gas-phase reaction AlCl3(NH3) → AlCl3 + NH3 by PBE0-D3(BJ) -> r(Al-N), leaving ligand, reactant geometry 1.994 angstrom, summed Wiberg-Mayer bond order to the departing ligand 0.41, relaxed force constant of the cleaved bond, before cleavage 146 N/m, q_Bader(LG), reactant (LG = leaving group) 0.04 e, non-ZPE-corrected dissociation energy to fragments in their unrelaxed geometries 196 kJ/mol
gas-phase reaction AlCl3(NHMe2) → AlCl3 + HNMe2 by PBE0-D3(BJ) -> r(Al-N), leaving ligand, reactant geometry 1.992 angstrom, summed Wiberg-Mayer bond order to the departing ligand 0.42, relaxed force constant of the cleaved bond, before cleavage 153 N/m, q_Bader(LG), reactant (LG = leaving group) 0.03 e, non-ZPE-corrected dissociation energy to fragments in their unrelaxed geometries 232 kJ/mol
gas-phase reaction AlMe2Cl(NH2Me) → AlMe2Cl + MeNH2 by PBE0-D3(BJ) -> r(Al-N), leaving ligand, reactant geometry 2.041 angstrom, summed Wiberg-Mayer bond order to the departing ligand 0.40, relaxed force constant of the cleaved bond, before cleavage 118 N/m, q_Bader(LG), reactant (LG = leaving group) 0.02 e, non-ZPE-corrected dissociation energy to fragments in their unrelaxed geometries 163 kJ/mol
gas-phase reaction AlMe2(iPr-amd) → AlMe2 + iPr-amd, iPr-amd: N,N'-diisopropylacetamidinato by PBE0-D3(BJ) -> r(Al-N), leaving ligand, reactant geometry 1.940 angstrom, summed Wiberg-Mayer bond order to the departing ligand 1.00, q_Bader(LG), reactant (LG = leaving group) -0.82 e, non-ZPE-corrected dissociation energy to fragments in their unrelaxed geometries 539 kJ/mol
gas-phase reaction Al(NMe2)2(OH) → Al(NMe2)(OH) + NMe2 by PBE0-D3(BJ) -> r(Al-N), leaving ligand, reactant geometry 1.774 angstrom, summed Wiberg-Mayer bond order to the departing ligand 0.84, relaxed force constant of the cleaved bond, before cleavage 380 N/m, q_Bader(LG), reactant (LG = leaving group) -0.81 e, non-ZPE-corrected dissociation energy to fragments in their unrelaxed geometries 372 kJ/mol
gas-phase reaction AlF3(py) → AlF3 + pyridine, py: pyridine by PBE0-D3(BJ) -> r(Al-N), leaving ligand, reactant geometry 1.969 angstrom, summed Wiberg-Mayer bond order to the departing ligand 0.42, relaxed force constant of the cleaved bond, before cleavage 166 N/m, q_Bader(LG), reactant (LG = leaving group) 0.06 e, non-ZPE-corrected dissociation energy to fragments in their unrelaxed geometries 227 kJ/mol
gas-phase reaction AlCl2(NHtBu) → AlCl2 + NHtBu by PBE0-D3(BJ) -> r(Al-N), leaving ligand, reactant geometry 1.749 angstrom, summed Wiberg-Mayer bond order to the departing ligand 0.95, relaxed force constant of the cleaved bond, before cleavage 419 N/m, q_Bader(LG), reactant (LG = leaving group) -0.77 e, non-ZPE-corrected dissociation energy to fragments in their unrelaxed geometries 412 kJ/mol